Simulation summary

With HSE06, we obtain for Al₄P₂AsSb in I4̄, No. 82 a calculated energy gap of 1.84 eV.